Fe1 Ge2 Mg1 O6 [C2/c, #15]; r²SCAN+U; net magnetization 0.00 μB per atom
C1 F2 Pr2 [P-3m1, #164]; rev-vdW-DF2 (remark: 4f moments left out); net magnetization 0.00 μB per atom
pilsenite (Bi4Te3) [R-3m]; vdW-DF3-opt2; net magnetization 0.00 μB per atom
B1 Co3 Gd1 Zn1 [P6/mmm, #191]; r2SCAN; net magnetization 0.81 μB per atom